First-principles data

MgSiN2 [R-3m]
functional: PBE
remark: doubtful: it includes the strain energy of another functional's geometry
formation energy: -0.86 eV per atom

ε-InAu3
functional: r2SCAN
remark: doubtful: it includes the strain energy of another functional's geometry
formation energy: -0.14 eV per atom

K8Sn3SiO12 [Pm]
functional: PBEsol
formation energy: -1.82 eV per atom

AlGaSb2 [No. 160]
functional: LDA
remark: doubtful: it includes the strain energy of another functional's geometry
formation energy: -0.17 eV per atom